First-principles data

compound, system, functional, remark, result
a free-standing (101) film of 6 cation layers cut from anatase (I41/amd) TiO2, "2×1 cell, bare, doped with 2 Nd for Ti and 1 O vacancy per 39 Å² cell, dopants in the outermost cation layer", LDA on r2SCAN+rVV10 geometries, not checked against measurements, solution energy (taking up hexagonal Nd2O3 and giving off rutile TiO2) 0.544 eV per Nd; ΔE_vac(doped) − ΔE_vac(undoped) with ΔE_vac taken as dopant-side face minus far face -1.72 eV
Pca2_1 HfO2 (100) slab in vacuum (6 cation layers), "polar axis c, 1×2 cell, bare, 2 Nd for Hf and 1 O vacancy per 51 Å² cell, dopants in the middle layers", PBEsol on r2SCAN+rVV10 geometries, not checked against measurements; the doped film is only metastable; includes a rearrangement of a face, solution energy of Nd taking up hexagonal Nd2O3 and giving off monoclinic HfO2 0.787 eV per Nd; magnitude of the doping-induced change in the vacuum-level step 0.70 eV